r²SCAN-D4/SMD//B3LYP-D4 with no outer waters predicts that the aqueous equilibrium [Zr(OH)4(H2O)2] + C5H9NO2 ⇌ [Zr(C5H8NO2)(OH)3(H2O)] + 2 H2O (ligand, in any protonation state: L-prolinate) (remark: not checked against measurements, and ωB97M-V/SMD's mean absolute error on binding constants is 9.3 log units) has a decadic logarithm of K<sub>eq</sub> at 25 °C of 3.7.

ωB97M-V/C-PCM//B3LYP-D4 with no outer waters predicts that the aqueous equilibrium [MoO(OH)3(H2O)] + C3H4O4 ⇌ [MoO(C3H2O4)(OH)(H2O)2] + H2O (ligand, in any protonation state: malonate) (remark: not checked against measurements, and ωB97M-V/SMD's mean absolute error on binding constants is 9.3 log units) has a decadic logarithm of K<sub>eq</sub> at 25 °C of 4.5.

ωB97M-V/C-PCM//B3LYP-D4 with no outer waters gives the ligand-exchange equilibrium [TaO(C<sub>3</sub>H<sub>2</sub>O<sub>4</sub>)(OH)<sub>2</sub>(H<sub>2</sub>O)]⁻ + C<sub>3</sub>H<sub>4</sub>O<sub>4</sub> ⇌ [Ta(C<sub>3</sub>H<sub>2</sub>O<sub>4</sub>)(C<sub>3</sub>H<sub>3</sub>O<sub>4</sub>)(OH)<sub>3</sub>]⁻ + H<sub>2</sub>O in water (ligand, in any protonation state: malonate) (remark: not checked against measurements, and ωB97M-V/SMD's mean absolute error on binding constants is 9.3 log units) a decadic logarithm of K<sub>eq</sub> at 25 °C of 5.0.

LC-ωPBE-D3(BJ)/SMD//B3LYP-D4 with no outer waters gives the formation of [WO(C<sub>6</sub>H<sub>4</sub>O<sub>2</sub>)<sub>2</sub>(OH)]⁻ and 2 H<sub>2</sub>O from [WO<sub>2</sub>(C<sub>6</sub>H<sub>4</sub>O<sub>2</sub>)(OH)(H<sub>2</sub>O)]⁻ and C<sub>6</sub>H<sub>6</sub>O<sub>2</sub> in water (ligand, in any protonation state: catecholate) (remark: not checked against measurements, and ωB97M-V/SMD's mean absolute error on binding constants is 9.3 log units) a decadic logarithm of K<sub>eq</sub> at 25 °C of 1.1.